Simulation summary

| crystal | space group | theory | remark | ΔE_mix vs. Cmmm SrMgZn2F8 and Cmmm SrMgZn2H8 [meV per atom] |
|---|---|---|---|---|
| SrMgZn2HF7 | Amm2 | DFT-PBEsol | doubtful: the cell and its end members may not have kept one structure | -4.538 |